DFT results

We ran GAM on the Mn-Co compound Mn3Co (space group Pm-3m, no. 221) (remark: doubtful; without LO-TO splitting) and found that its highest optical phonon frequency at Γ is 259 1/cm.
When ordered Cs0.4Li0.6At (space group C2/m, no. 12) (+3.6% biaxial strain in the (100) plane) is calculated with PBEsol (remark: without LO-TO splitting), the highest optical phonon frequency at Γ is 281 1/cm.
When InGaSSe2 (space group R3m) is calculated with PBEsol+D3 (remark: without LO-TO splitting), the highest optical phonon frequency at Γ is 396 1/cm.
We ran HSE06 on ruthenium germanide (RuGe) (space group P6/mmm, no. 191) (on the lattice of FeGe) (remark: without LO-TO splitting) and found that its highest optical phonon frequency at Γ is 374 1/cm.
When the Sr-Mg-Pt-In compound SrMg2PtIn (space group I4mm, no. 107) is calculated with PET-OMat-S (machine-learned potential) (remark: without LO-TO splitting), the highest optical phonon frequency at Γ is 251 1/cm.
When In4Ga3P3As4 (space group R3m, no. 160) is calculated with PET-OMAD-S (machine-learned potential) (remark: without LO-TO splitting), the highest optical phonon frequency at Γ is 350 1/cm.
We ran r²SCAN on In5GaP5As (space group P3m1) (remark: without LO-TO splitting) and found that its highest optical phonon frequency at Γ is 361 1/cm.
We ran PBEsol on InScGe2O7 (space group C2) (on the lattice of YScGe2O7) (remark: without LO-TO splitting) and found that its highest optical phonon frequency at Γ is 941 1/cm.
We ran r²SCAN on ordered CGe0.5Si4.5 (space group P3m1, no. 156) (remark: without LO-TO splitting) and found that its highest optical phonon frequency at Γ is 721 1/cm.
When La2CoSi (space group R3m) is calculated with HSE06 (remark: without LO-TO splitting), the highest optical phonon frequency at Γ is 329 1/cm.
We ran rVV10 on YGeTe3 (space group P-31m, no. 162) (remark: without LO-TO splitting) and found that its highest optical phonon frequency at Γ is 265 1/cm.
When strontium tin telluride (SrSn2Te3) (space group P-3m1, no. 164) is calculated with PBEsol (remark: without LO-TO splitting), the highest optical phonon frequency at Γ is 141 1/cm.
When indium gallium phosphide (InGa6P7) (space group R3m, no. 160) (at 6 GPa) is calculated with PBEsol (remark: without LO-TO splitting), the highest optical phonon frequency at Γ is 416 1/cm.
When Rb2LiOCl (space group P4/mmm, no. 123) is calculated with PET-MAD-S 1.6 (machine-learned potential) (remark: without LO-TO splitting), the highest optical phonon frequency at Γ is 688 1/cm.
When Ga2AlN2As (space group P3m1, no. 156) (on the lattice of Ga2AlN2P) is calculated with HSE06 (remark: without LO-TO splitting), the highest optical phonon frequency at Γ is 682 1/cm.
We ran PET-MAD-S 1.6+D3(BJ) (machine-learned potential) on C3BrN (space group P21/m, no. 11) (at 3 GPa) (remark: without LO-TO splitting) and found that its highest optical phonon frequency at Γ is 2319 1/cm.